Simulation summary

formula, space group, case, theory, result
tetragonal Ni3RuLa2Si4, P-4m2, "Cu atom occupying a Ni lattice site (CuNi) (4-fold site), with 8.33% copper", DFT-PBEsol, average DOS within approximately ±0.4 eV of the Fermi level 0.522 states/eV per atom
monoclinic Co17Sb, C2/m, intermediate pair, DFT-PBEsol, average DOS within approximately ±0.4 eV of the Fermi level 0.979 states/eV per atom; spin polarization near the Fermi level -45.11 %; M_tot per cell 50.27 Bohr magnetons; highest spin moment of any atom 1.643 Bohr magnetons; pair interaction energy (negative = attractive) -0.036 eV